## rhombohedral TiCoCl6 [#146]
LDA results
magnetic moment: 0.38 μB/atom